{"formula": "ordered Sn0.125Si0.375Ge0.5", "sg": "Cm", "case": "Cm ordering, 46% unlike pairs", "xc": "DFT (r2SCAN)", "volume [Å³/atom]": 23}
{"formula": "Sn3SSeTe", "sg": "P3m1", "case": "cell parameters taken from Pb3SSeTe", "xc": "HSE06@PBE", "theoretical energy band gap [eV]": 0.3}
{"formula": "MgCoO2", "sg": "R-3m", "xc": "PET-OMat-S (machine-learned potential)", "elastic tensor component C44 [GPa]": 95.54, "VRH Poisson's ratio": 0.214, "longitudinal acoustic velocity (polycrystalline average) [km s⁻¹]": 7.547, "aggregate shear-wave velocity V_S [km s⁻¹]": 4.553, "θ_D^el [K]": 703.1}
{"formula": "ordered GaTe0.5S0.5", "sg": "P4/mmm", "case": "at 1 GPa", "xc": "DFT (PBEsol)", "relative volume variation [%]": -1.467}
{"formula": "Cs2FI", "sg": "R-3m", "case": "at 3 GPa", "xc": "DFT (PBE)", "theoretical energy band gap [eV]": 3.8}
{"formula": "AuBe5-type ZrNi5", "sg": "F-43m", "case": "+2.4% biaxial strain in the (111) plane", "xc": "PW91", "net magnetic moment μ [μB per atom]": 0.1}
{"formula": "PbGeS2Se2", "case": "sheet", "xc": "DFT (PBE)", "density of states N(E) averaged over approximately E_F ± 0.2 eV [states/eV per atom]": 0.248}
{"formula": "ScInN2", "sg": "Pmm2", "case": "-0.75% biaxial strain in the (001) plane", "xc": "DFT (PBEsol)", "remark": "doubtful", "harmonic average of the effective mass of holes over crystal directions [m_e]": 0.740}